DFT results

With DFT (r2SCAN), we obtain for Ti₄GeAsN₂ (P6̄m2) (remark: metallic, and in good metals electrons carry most of the heat) a bulk over shear modulus of 1.75, a longitudinal sound speed of 7.35 km/s, a transverse sound speed of 4.19 km/s, a mean sound speed of 4.65 km/s, a Debye temperature of 592 K and a minimum lattice thermal conductivity of 1.6 W/(m K).
Calculations on Pt₃Y₂Ca₂ (R3̄m) with DFT (r2SCAN) yield a states at the Fermi level per eV per atom of its element (Ca 3d) of 0.46, a states at the Fermi level per eV per atom of its element (Y 4d) of 0.86 and a states at the Fermi level per eV per atom of its element (Pt 5d) of 0.12.
Calculations on Ni₉BaAs₅ (P6₃/mmc) with DFT (r2SCAN) yield a unscreened plasma energy of free electrons of 2.23 eV, a least unscreened plasma energy over polarisations of 1.53 eV, a lowest plasmon of 15.83 eV, a plasmonic quality −ε1/ε2 at 633 nm of 0.13, a sunlight absorbed by an opaque piece of 47 % and a daylight through a 10 nm film of 30 %.
Calculations on MgSb₂H₂F₁₄ (Pnma) with DFT (r2SCAN) yield a formation energy of -2.52 eV/atom.